First-principles data

HSE06 predicts that a Cs₂SnZn₂Te₄(0 1 0) slab [C2/m] (slab thickness = 4.5 Å) has a calculated energy band gap of 2.02 eV.